We ran PBEsol on NiTiO₃ [R-3] and found that its formation energy is -2.16 eV per atom. Experiment gives NiTiO3 (trigonal) a formation enthalpy of -2.4918 eV/atom (298 K).
When AsSb [Fm-3m] is calculated with MACE-MPA-0 (machine-learned potential) (remark: doubtful: it includes the strain energy of another functional's geometry), the formation energy is 0.05 eV per atom.
We ran PBEsol on Co₄AuGa₅ [P4/mmm] and found that its formation energy is -0.27 eV per atom.
We ran PET-OMat-S (machine-learned potential) on CdSrPBr [R3m] and found that its formation energy is -1.12 eV per atom.
When Co₆Cu [C2/m] is calculated with MACE-MPA-0 (machine-learned potential), the formation energy is 0.06 eV per atom.
We ran TPSS on PtCu6Pb [P-6m2] (remark: doubtful: it includes the strain energy of another functional's geometry) and found that its formation energy is 0.05 eV per atom.
When B1 MgS is calculated with HSE06, the formation energy is -1.59 eV per atom. In experiments on it, the formation enthalpy is -347.5 kJ/mol.
When RhCu₅ [P-3m1] is calculated with MACE-MPA-0 (machine-learned potential), the formation energy is 0.03 eV per atom.
When Mo₃IrPtAl₃ [P3] (P3 order with 58% unlike pairs) is calculated with r²SCAN+rVV10, the formation energy is -0.26 eV per atom.
We ran HSE06 on La₂PdCdSb₂O₂ [P-4m2] (remark: doubtful: it includes the strain energy of another functional's geometry) and found that its formation energy is -1.92 eV per atom.
When CsScSSe [R3m] is calculated with SevenNet-l3i5 (machine-learned potential), the formation energy is -1.63 eV per atom.
When NaLaZr2O6 [C2/c] is calculated with HSE06, the formation energy is -3.25 eV per atom.
We ran r2SCAN on NaLuTe₂ [P-6m2] and found that its formation energy is -1.18 eV per atom.
We ran r2SCAN on P2O2Te [I4/mmm] and found that its formation energy is -0.04 eV per atom.
When BaNiSi [P2₁3] is calculated with PBEsol, the formation energy is -0.53 eV per atom.
When Mg₂Pb₃S₄Se [Imm2] is calculated with MS-B86bl (remark: doubtful: it includes the strain energy of another functional's geometry), the formation energy is -0.67 eV per atom.
We ran PBEsol on ordered CuBS₁.₅Se₀.₅ [C2] (C2 order with 42% unlike pairs) and found that its formation energy is -0.34 eV per atom.
We ran AM05 on Pb3GeO [Pm-3m] (remark: doubtful: it includes the strain energy of another functional's geometry) and found that its formation energy is -0.17 eV per atom.
We ran LDA on HgFe [P4/mmm] (remark: not the ground state; doubtful: it includes the strain energy of another functional's geometry) and found that its formation energy is 0.40 eV per atom.
When Sn3SSe2Te3 [P3m1] is calculated with rev-vdW-DF2, the formation energy is -0.21 eV per atom.
We ran r²SCAN+D4 on In₄SiS₃ [P2/c] and found that its formation energy is -0.45 eV per atom.
When C₆H₁₄CuN₄O₁₂ [P-1] is calculated with HSE06+D3(BJ) (remark: doubtful: it includes the strain energy of another functional's geometry), the formation energy is -0.86 eV per atom.
When PbSe₂ [Pbcn] is calculated with SCAN+rVV10, the formation energy is -0.26 eV per atom.
We ran PBEsol+D3(BJ) on Ga3BN2P2 [P3m1] (remark: doubtful: it includes the strain energy of another functional's geometry) and found that its formation energy is -0.28 eV per atom.